At the rev-vdW-DF2//r2SCAN+rVV10 level, the reaction Hf(NMe2)4 → Hf(NMe2)3* + NMe2* (dissociative adsorption) on uncovered Mo(110) surface (1.12 nm² cell) (remark: r2SCAN+rVV10 missed its lab check on barriers; a higher saddle may lie on the way; the saddle covers only a later part of the step) shows a forward reaction barrier from the adsorbed state of 0.50 eV, a transition-state energy relative to the separated reactants of -2.74 eV and an Ea,rev of 0.63 eV. At the LC-ωPBE-D3(BJ)/SMD//B3LYP-D4 with no outer waters level, the aqueous conversion of [Ta(C4H4O6)(OH)3(H2O)] (distorted octahedral, singlet, ligand bound by 1 alcohol O and 1 carboxyl O, protonated at alcohol O and carboxyl O) to [Ta(C4H3O6)(OH)2(H2O)] (octahedral, singlet, ligand bound by 1 alcohol O and 2 carboxyl O, protonated at alcohol O) (balanced by liquid water; ligand, in any protonation state: L-tartrate) (remark: not checked against measurements) shows a ΔG° at 25 °C of 32.2 kJ/mol. According to transition-state theory with Eckart tunneling on PBE0-D3(BJ)//ωB97X-D3(BJ), the reaction NbCl5(g) + SiH3N(CH3)2(g) → Nb(N(CH3)2)Cl4(g) + SiH3Cl(g) (ligand exchange) (remark: not checked against measurements) has a decadic logarithm of the reaction rate constant in cm³ per molecule per second at 100 °C in the high-pressure limit of -19.0, a decadic logarithm of the reaction rate constant in cm³ per molecule per second at 200 °C in the high-pressure limit of -18.4, a decadic logarithm of the reaction rate constant in cm³ per molecule per second at 300 °C in the high-pressure limit of -18.0 and a decadic logarithm of the reaction rate constant in cm³ per molecule per second at 400 °C in the high-pressure limit of -17.6. At the RPBE-D3//r2SCAN+rVV10 level, GaEt3 adsorbed on bare amorphous InGaZnO4 (coverage 0.86 per nm², intact) (remark: not checked against measurements; partly dissociated, with a bond stretched by over 18%; one small patch, and a learned potential made the glass; at best metastable, as a reacted form is lower in r2SCAN+rVV10) shows an adsorbate binding energy Eb (more negative = stronger binding) of -1.61 eV. According to DFT-r2SCAN, w-AlN with 6.25% Hf and 2.08% compensating vacancies on the cation sublattice ((0001) film at -2% biaxial strain, one quasi-random Al44Hf3N48 cell) (remark: not checked against measurements) has an open-circuit longitudinal sound velocity along the c axis of 10.05 km/s. According to HSE06 ΔSCF on r2SCAN+rVV10 geometries, a Si atom (in H2ISi; bonded to 2 H and I, and to Cl of the surface) of reacted SiH2I2 (split into ClH2ISi (with Cl from the slab, with no bond to the surface) and I (on Si)) on (2×1)-reconstructed Si(100) surface with each dimer atom capped by one Cl (coverage 0.85 per nm²) (remark: not checked against measurements; other products may be lower) has a ΔBE(Si 2p3/2) vs. Si bonded to 2 H and 2 I in SiH2I2(g) of -0.45 eV. At the r2SCAN-D4//ωB97X-D3(BJ) level, the gas-phase dissociative ionization e⁻ + BCl2(O2CH) → BCl2⁺ + O2CH + 2 e⁻ (remark: not checked against measurements) shows a 0 K thermochemical threshold energy of 12.58 eV. According to DFT-r2SCAN, the coincidence interface of Rh(111) with TiN(001) (matched at 16:11 surface cells, rotated by 4.3°, TiN strained by 2.4% and -0.8%) (remark: an idealized interface) has a lowest formation energy of an interfacial Rh vacancy (against bulk Rh) of 1.12 eV and a lowest formation energy of an interfacial Rh interstitial (against bulk Rh) of 3.88 eV.